At the r2SCAN with semicore states level, an In atom (bonded to 6 O at 2.09 to 2.45 Å) in a-InGaZnO4 (cooling rate 270 K/ps) (defect-free, quenched sample 1) (remark: such values missed their lab check, which had only other elements; a learned potential made the glass) shows a quadrupole coupling C_Q of ¹¹⁵In of 208 MHz.